Computed values

ωB97M-V//ωB97X-D3(BJ) gives the gas-phase dissociation FeCp(OH) → Fe(OH) + Cp (remark: not checked against measurements; a ground state's spin is unsure) a bond dissociation energy (BDE) at 0 K of 3.73 eV.

r²SCAN-D4//ωB97X-D3(BJ) gives the gas-phase dissociation LaMe2(OH) → LaMe2 + OH (remark: not checked against measurements) a bond dissociation energy (BDE) at 0 K of 5.12 eV.

ωB97M-V//ωB97X-D3(BJ) predicts that the gas-phase dissociation VO2F → VO2 + F (remark: not checked against measurements; unsure, as CCSD(T) disagrees) has a bond dissociation energy (BDE) at 0 K of 5.52 eV.

B2GP-PLYP-D3(BJ)//ωB97X-D3(BJ) predicts that the gas-phase dissociation GaCl2(AsH3) → GaCl2 + AsH3 (remark: not checked against measurements) has a bond dissociation energy (BDE) at 0 K of 0.41 eV.

r²SCAN-D4//ωB97X-D3(BJ) gives the gas-phase bond fission of SnCl(OH)3 yielding Sn(OH)3 + Cl (remark: not checked against measurements) a bond dissociation energy (BDE) at 0 K of 3.64 eV.

PBE0-D3(BJ)//ωB97X-D3(BJ) gives the gas-phase bond fission of CF2ClBr yielding CF2Cl + Br (remark: not checked against measurements) a bond dissociation energy (BDE) at 0 K of 2.68 eV.

ωB97M-V//ωB97X-D3(BJ) predicts that the reaction Ir(CO)2(NO)(g) → Ir(CO)2(g) + NO(g) (remark: not checked against measurements; unsure, as CCSD(T) disagrees) has a bond dissociation energy (BDE) at 0 K of 1.69 eV.

B2GP-PLYP-D3(BJ)//ωB97X-D3(BJ) predicts that the gas-phase bond fission of AsHF yielding AsF + H (remark: not checked against measurements) has a bond dissociation energy (BDE) at 0 K of 2.70 eV.

PBE0-D3(BJ)//ωB97X-D3(BJ) predicts that the gas-phase bond fission of AlCl(OH) yielding Al(OH) + Cl (remark: not checked against measurements) has a bond dissociation energy (BDE) at 0 K of 3.10 eV.

ωB97M-V//ωB97X-D3(BJ) predicts that the gas-phase bond fission of SeHI yielding SeH + I (remark: not checked against measurements) has a bond dissociation energy (BDE) at 0 K of 1.60 eV.

PBE0-D3(BJ)//ωB97X-D3(BJ) gives the reaction AlCl3(CO)(g) → AlCl3(g) + CO(g) (remark: not checked against measurements) a bond dissociation energy (BDE) at 0 K of 0.56 eV.

ωB97M-V//ωB97X-D3(BJ) gives the gas-phase dissociation InMeEt → InEt + CH3 (remark: not checked against measurements) a bond dissociation energy (BDE) at 0 K of 1.18 eV.

B2GP-PLYP-D3(BJ)//ωB97X-D3(BJ) predicts that the gas-phase dissociation SiMe2(OSiMe3)2 → (CH3)2SiOSi(CH3)2OSi(CH3)3 + CH3 (parent molecule: octamethyltrisiloxane) (remark: not checked against measurements) has a bond dissociation energy (BDE) at 0 K of 3.91 eV.

CCSD(T)//ωB97X-D3(BJ) gives the gas-phase bond fission of AlCl2(NH3) yielding AlCl(NH3) + Cl (remark: not checked against measurements) a bond dissociation energy (BDE) at 0 K of 3.70 eV.

B2GP-PLYP-D3(BJ)//ωB97X-D3(BJ) gives the gas-phase bond fission of SiCl(OH)3 yielding Si(OH)3 + Cl (remark: not checked against measurements) a bond dissociation energy (BDE) at 0 K of 5.00 eV.

B2GP-PLYP-D3(BJ)//ωB97X-D3(BJ) predicts that the gas-phase bond fission of SnH3(NCO) yielding SnH2(NCO) + H (remark: not checked against measurements) has a bond dissociation energy (BDE) at 0 K of 3.08 eV.